{"formula": "Mn6Ga2N", "sg": "P4/mmm, no. 123", "case": "(001) slab", "xc": "r2SCAN", "remark": "on the Mn2N side of (001), next to Mn", "r2SCAN activation energy for H2 dissociation from the gas phase [eV]": 0.44, "dissociative chemisorption energy of H2 with fragments on neighbouring sites at the r²SCAN level [eV]": 0.05, "transition-state (TS) energy for H2 splitting at the r2SCAN level [eV]": 0.44}
{"formula": "Ba3Cu2O6", "sg": "I4/mmm, no. 139", "case": "(001) slab", "xc": "r2SCAN", "remark": "on (001), nearest to Ba and O", "r2SCAN activation energy for H2 dissociation from the gas phase [eV]": 0.198, "transition-state (TS) energy for H2 splitting at the r2SCAN level [eV]": 0.20}
{"formula": "CuSn2Sb3", "sg": "Cc", "case": "(11-1) surface", "xc": "r2SCAN", "remark": "on the Sb side of (11−1), next to Sb and Sn", "r2SCAN activation energy for H2 dissociation from the gas phase [eV]": 0.64, "dissociative chemisorption energy of H2 with fragments on neighbouring sites at the r²SCAN level [eV]": -0.08, "transition-state (TS) energy for H2 splitting at the r2SCAN level [eV]": 0.64}
{"formula": "Sc3ZrN3", "sg": "I-43m, no. 217", "case": "(100) slab", "xc": "r2SCAN", "remark": "on (100), with the saddle 0.05 eV below the gas", "r2SCAN activation energy for H2 dissociation from the gas phase [eV]": 0}